TASK gives O-vacancy defect near the interface of an amorphous SiO2 film on amorphous InGaZnO4 (model #2) (5.7 Å into the a-SiO2 from interface 1) (remark: one site in one model; shallow levels aren't counted) a stable charge with the Fermi level at the VBM of amorphous InGaZnO4 of 2 e and a stable charge with the Fermi level at the CBM of amorphous InGaZnO4 of 0.00 e.